DFT results

crystal  space group  case  theory  remark  result
sudovikovite (PtSe2)  -  Pb at the Pt position (Pb_Pt), 1 of 9 replaced  GFN1-xTB (tight binding)  doubtful: it relaxed to a cell whose proportions differ from the given one's by over 8%  electronic DOS in a window of about ±0.4 eV centered on the Fermi energy 0.366 states/eV per atom
orthorhombic MnCu14Zn  Amm2  neutral vacant Cu site (Va_Cu) (site 6 of 7), 48-atom simulation cell  r2SCAN+rVV10  -  electronic DOS in a window of about ±0.4 eV centered on the Fermi energy 0.337 states/eV per atom; spin polarisation near the Fermi level -14.19 %; total spin magnetic moment of the cell 12.72 μB; maximum local spin moment 3.974 μB
monoclinic Mg2ScZn9  C2/m  neutral B interstitial (B_i), 36-atom simulation cell  TM  -  electronic DOS in a window of about ±0.4 eV centered on the Fermi energy 0.335 states/eV per atom
monoclinic In2GaSb3  C2/m  Zn at the Ga position (Zn_Ga), 1 of 4 replaced  HSE06  -  electronic DOS in a window of about ±0.4 eV centered on the Fermi energy 0.302 states/eV per atom
MgHf2C  R3m  B substituting for C, 1 in 7  MS0  -  electronic DOS in a window of about ±0.4 eV centered on the Fermi energy 0.621 states/eV per atom
Ag8Cu4Al15In  R3m  -  PBEsol  -  electronic DOS in a window of about ±0.4 eV centered on the Fermi energy 0.344 states/eV per atom
tetragonal V2Ir3Zn  P4/mmm  -  r2SCAN+D3(BJ)  -  electronic DOS in a window of about ±0.4 eV centered on the Fermi energy 0.794 states/eV per atom
super-Cmcm InSb  -  Bi at the In position (Bi_In) (site 2 of 2), 1 of 12 replaced  vdW-DF-cx  -  electronic DOS in a window of about ±0.4 eV centered on the Fermi energy 0.379 states/eV per atom
tetragonal Ti2MoN3  P4/mmm  -  LDA  -  electronic DOS in a window of about ±0.4 eV centered on the Fermi energy 0.752 states/eV per atom
cubic RhCu7  Fm-3m  neutral H interstitial (H_i), 32-atom simulation cell  PBEsol  -  electronic DOS in a window of about ±0.4 eV centered on the Fermi energy 0.438 states/eV per atom
tetragonal YRh2Sn  I4/mmm  -  optB88-vdW  -  electronic DOS in a window of about ±0.4 eV centered on the Fermi energy 0.496 states/eV per atom
trigonal PtSeTe  P3m1  neutral vacant Se site (Va_Se) (site 4 of 5), 45-atom simulation cell  r2SCAN  -  electronic DOS in a window of about ±0.4 eV centered on the Fermi energy 0.348 states/eV per atom